formula & symmetry & functional & remark & largest atomic moment [μB] & size of the spin polarisation at Fermi level [%] \\
\hline
Mg2 Zr1 & No. 139 & r2SCAN & the magnetic order is undecided & 0.56 & 0.0 \\